Simulation summary

BaZnSiS4 (Fdd2) | r2SCAN+rVV10 | formation energy per atom -1.41 eV/atom
CaGa2I8 (C2/m) | HSE06 | calculated E_gap 3.18 eV
Y4NiSn8 (Pmm2) | r2SCAN | average volume of yttrium atoms by Bader partitioning 17.3 Å³ | average volume of nickel atoms by Bader partitioning 16.6 Å³ | average volume of tin atoms by Bader partitioning 29.9 Å³
Pt2Zn (C2/m) | r2SCAN | spectral extent of optical hyperbolicity 0.00 eV | mean interband ε″ (800–2500 nm) 50
Cs2AuI6Br (I4/mmm) | r2SCAN+rVV10 | atomic volume 43.2 Å³ per atom
BaSn2O3 (Cmcm) | r2SCAN | barium electric field gradient (Vzz) 14.3 ×10²¹ V/m² | (Vxx − Vyy)/Vzz at the Ba site 0.62 | magnitude of the Ba quadrupole coupling constant 81.5 MHz | max. NQR freq. (Ba) 43.3 MHz | tin electric field gradient (Vzz) -25.8 ×10²¹ V/m² | (Vxx − Vyy)/Vzz at the Sn site 0.43
TiNi5Sb (P4/mmm) | r2SCAN | Im ε_inter at ħω = 0.5 eV 26 | Im ε_inter at ħω = 0.75 eV 64 | Im ε_inter at ħω = 1 eV 49 | Im ε_inter at ħω = 1.25 eV 49 | Im ε_inter at ħω = 1.5 eV 64 | Im ε_inter at ħω = 2 eV 30
Ba2HIO6 (Cm) | r2SCAN | magnitude of the H quadrupole coupling constant 0.273 MHz | max. NQR freq. (H) 0.207 MHz | iodine electric field gradient (Vzz) 10.1 ×10²¹ V/m² | (Vxx − Vyy)/Vzz at the I site 0.18 | magnitude of the I quadrupole coupling constant 167 MHz | max. NQR freq. (I) 49.9 MHz